Crystal, Symmetry, Functional, V/N [A^3/atom]
RbTaB2O6, Pmn21, DFT (r2SCAN), 14